Relaxed structures from a DFT study of the aqueous cleavage of the Si-N bond of Si(OH)3-NH2 (a cluster model of silicon nitride) by HF; 6 further explicit waters

They can include metastable forms and fragments. Learned potentials proposed many of the starting structures.

The reactants' complex (1 F, 18 H, 1 N, 9 O and 1 Si atoms, singlet), relaxed in B3LYP-D4 in a continuum of water:
30
pbc="F F F"
O 2.479 1.283 -1.397
Si 1.312 1.127 -0.293
O 1.511 2.266 0.832
O -0.147 1.019 -0.969
N 1.567 -0.481 0.542
F -2.123 -0.018 0.244
O 0.952 -2.322 -1.539
O -1.73 -2.207 -1.18
O -2.706 2.385 1.212
O 2.284 -0.63 -3.241
O -0.371 2.186 2.687
O -0.646 -0.582 2.335
H 2.457 0.63 -2.156
H 0.816 2.314 1.56
H -0.942 0.627 -0.489
H 1.456 -1.269 -0.137
H 2.495 -0.564 0.973
H -1.933 -1.391 -0.654
H 0.857 -0.636 1.295
H -0.04 -2.311 -1.461
H 1.21 -3.256 -1.522
H -2.237 -2.112 -2
H -3.518 2.358 1.74
H -2.599 1.472 0.847
H 1.758 -1.301 -2.74
H 1.73 -0.384 -3.999
H -0.42 1.212 2.81
H -1.218 2.386 2.219
H -0.94 -1.336 2.867
H -1.315 -0.467 1.61

The products' complex (1 F, 18 H, 1 N, 9 O and 1 Si atoms, singlet), relaxed in B3LYP-D4 in a continuum of water:
30
pbc="F F F"
O -1.403 -1.591 0.66
Si -2.447 -0.49 0.223
O -1.957 1.068 0.469
O -2.977 -0.574 -1.331
N 0.643 -1.126 2.287
F -3.845 -0.638 1.051
O 0.418 -2.129 -1.249
O 0.125 1.7 2.1
O 2.48 -0.996 0.039
O -0.281 2 -1.614
O -0.786 -0.27 -2.988
O 1.933 1.661 0.044
H -0.215 -1.358 1.68
H -1.262 1.264 1.147
H -2.277 -0.507 -2.023
H 0.713 -1.751 3.095
H 0.552 -0.145 2.595
H 1.489 -1.204 1.696
H -0.273 -1.985 -0.541
H 0.114 -1.558 -1.985
H 0.081 2.529 2.599
H 0.832 1.823 1.42
H 3.331 -1.364 -0.242
H 1.782 -1.442 -0.521
H 0.565 1.922 -1.118
H -0.959 1.786 -0.937
H -0.517 0.611 -2.61
H -0.827 -0.157 -3.949
H 2.732 2.205 -0.006
H 2.236 0.716 0.009

An intermediate (1 F, 18 H, 1 N, 9 O and 1 Si atoms, singlet), relaxed in B3LYP-D4 in a continuum of water:
30
pbc="F F F"
O 0.927 -1.6 -0.308
Si 1.681 -0.31 0.436
O 3.347 -0.266 0.565
O 0.787 1.051 0.787
N 1.949 0.433 -1.361
F 1.492 -0.965 2.002
O -1.184 0.82 2.645
O -0.091 3.173 -0.631
O -1.493 -0.837 -1.484
O -0.882 1.575 -2.69
O -2.414 -1.053 1.047
O -0.668 -3.201 1.283
H 0.487 -2.24 0.3
H 3.683 -0.591 1.413
H 0.179 0.98 1.566
H 2.427 1.339 -1.336
H 1.067 0.58 -1.861
H 2.522 -0.184 -1.944
H -1.686 0.141 2.131
H -0.947 0.382 3.476
H 0.286 2.428 -0.096
H 0.667 3.735 -0.854
H -1.022 -3.96 0.795
H -1.335 0.04 -1.907
H -1.581 1.986 -3.22
H -0.601 -1.135 -1.195
H -3.377 -1.154 1.082
H -2.188 -0.881 0.093
H -1.388 -2.528 1.263
H -0.643 2.242 -1.997
